Simulation summary

| Crystal | Symmetry | Theory | Remark | Formation energy per atom [eV/atom] |
|---|---|---|---|---|
| WPt₄Al₃ intermetallic | P4/mmm, no. 123 | r²SCAN-L | - | -0.67 |
| CdGePBi | I212121 | AM05 | - | 0.11 |
| Cd₂ScPd₂ intermetallic | C2/m, no. 12 | r²SCAN | - | -0.58 |
| magnesium cadmium zinc oxide MgCdZn₂O₄ | I4̄m2, no. 119 | r²SCAN+D3(BJ) | doubtful: it includes the strain energy of another functional's geometry | -1.77 |
| TiCoNiAl intermetallic | F4̄3m, no. 216 | RPA@PBEsol | doubtful: it includes the strain energy of another functional's geometry | -0.55 |
| magnesium zinc cadmium oxide MgZn₂Cd₄O₇ | Imm2, no. 44 | GGA-PBEsol | - | -1.36 |
| LaPtAsO | P4/nmm, no. 129 | MACE-MPA-0 (machine-learned potential) | - | -1.90 |
| Cu₄SnBi intermetallic | F4̄3m, no. 216 | WC | - | 0.12 |
| magnesium cadmium phosphide MgCd₂P₂ | P3̄m1, no. 164 | r²SCAN+rVV10 | doubtful: it includes the strain energy of another functional's geometry | -0.29 |
| MoFe₂Rh intermetallic | I4/mmm, no. 139 | MACE-MPA-0 (machine-learned potential) | - | 0.05 |
| Zr₂Mo₂C₃Si | Imm2, no. 44 | GGA-PBEsol | - | -0.13 |
| Ca₄Po₃S | Pm3̄m, no. 221 | PBEsol+SOC | - | -1.38 |
| lithium copper aluminum sulfide LiCuAl₂S₄ | I4̄, no. 82 | DFT-LDA | - | -1.16 |
| magnesium rhodium carbide Mg₂Rh₆C | Fm3̄m, no. 225 | SCAN+rVV10 | - | -0.31 |
| silver indium aluminum fluoride AgIn₂AlF₆ | Fm3̄m, no. 225 | DFT-LDA | doubtful: it includes the strain energy of another functional's geometry | -2.35 |
| Cu2GeSTeSe | P21 | PET-MAD-S 1.6 (machine-learned potential) | - | -0.24 |